DFT results

When vacancy-mediated migration of cadmium in hexagonal Ti [P6$_{3}$/mmc] (substitutional on the Ti site, paired with V_Ti) is calculated with r2SCAN meta-GGA (remark: a structure wasn't relaxed in its final electronic state), the magnetic moment of Cd in the lowest-energy state is 0.03 μB, the relaxation volume in the lowest-energy state is -3.1 Å³ and the d$_{min}$(Cd-Ti) in the lowest-energy configuration is 2.88 angstrom.